Calculated properties

With GGA-PBEsol, we obtain for Ba3GeO (space group Imma) (remark: without LO-TO splitting) a highest zone-center phonon frequency of 305 cm-1.